Computed values

## Ru [P6_3/mmc, No. 194], cleavage along a (0001) plane doped with Co at Ru sites, Co coverage 5.26 atoms nm⁻² or 1 per 3 primitive 1×1 cells, no net cell charge, cleavage through a 2.13 Å interlayer gap
RPBE on rescaled r²SCAN geometries results
remark: not checked against measurements; may be of another magnetic state
change in work of separation per Co solute atom vs. the undoped crystal, without surface relaxation: -0.32 eV
σ_max of the rigid traction–separation curve (estimated at the r²SCAN peak position): 33.3 GPa
relative change in cohesive strength vs. the pure crystal (estimated at the r2SCAN peak-stress separation): -4.7 %